r2SCAN on r2SCAN+rVV10 geometries predicts that a surface Rh atom (bonded to 9 Rh, and to Ru of the adsorbate; level with the adsorbate-free surface's top heavy atom) beside intact adsorbed RuO4 on clean (111) surface of rhodium (coverage 1.01 × 10¹⁴ cm⁻²) (remark: partly dissociated, with a bond stretched by over 18%; at best metastable, as a reacted form is lower) has a Bader charge of Rh (ground state) of -0.04 e and a Bader charge of Rh (with the core hole, counting its charge) of -0.16 e.